Computed values

crystal & space group & theory & plasma frequency ωp [eV] & root mean square (RMS) electron velocity on the Fermi surface [×10⁵ m/s] & interconnect figure of merit ρλ [×10⁻¹⁶ Ω m²] & minimum plasma frequency [eV] & maximum plasma energy ħω_p [eV] & electrical resistivity times electron mean free path (ρ·λ) for transport along the best axis [×10⁻¹⁶ Ω m²] \\
\hline
monoclinic La3Rh2Si4 & C2/m, #12 & r²SCAN & 3.05 & 3.53 & 20.3 & 2.13 & 4.16 & 12.0 \\
monoclinic HfVSe4 & C2/m, #12 & r²SCAN+rVV10 & 1.89 & 3.62 & 54.3 & 0.43 & 2.48 & 32.2 \\